We ran r2SCAN on Sn$_2$CdBaTe$_4$ in No. 10 and found that its mean bond length between the Cd site and its 6 nearest neighbours is 3.196 Å.
We ran HSE06 on Cd$_2$Pb$_4$S$_3$Se$_3$ in No. 12 and found that its mean bond length between the Cd site and its 6 nearest neighbours is 2.860 Å.
When ordered CdSe$_{0.8}$Te$_{0.2}$ in No. 12 is calculated with r2SCAN, the mean bond length between the Cd site and its 6 nearest neighbours is 2.888 Å.